Crystal & Symmetry & Functional & Result \\
\hline
Th-U-Pt compound ThUPt₂ & No. 59 & r²SCAN & bulk modulus B 122 GPa \\
sodium yttrium tungsten oxide (NaY₅W₁₂O₃₂) & No. 6 & r²SCAN & magnetic moment 0.0 μB per atom \\